DFT results

| Crystal | System | Theory | Remark | C_Q(¹⁷O) [MHz] | Electric field gradient asymmetry parameter |
|---|---|---|---|---|---|
| amorphous InGaZnO4 of low density (4.75 g/cm³) | O atom (neighbours Ga at 1.81 Å (which has 3 O), Ga at 1.91 Å (4 O), In at 2.22 Å (5 O); 3.14 Å from the defect) at an O vacancy (charge +2; the missing O was bonded to 1 In and 1 Ga; nearest metals In at 2.4 Å, Ga at 2.5 Å, In at 3.0 Å, Ga at 3.3 Å and Zn at 3.3 Å) | HSE06 on r2SCAN geometries | such values missed their lab check; a learned potential made the glass; includes a lasting rearrangement of the glass | 5.21 | 0.52 |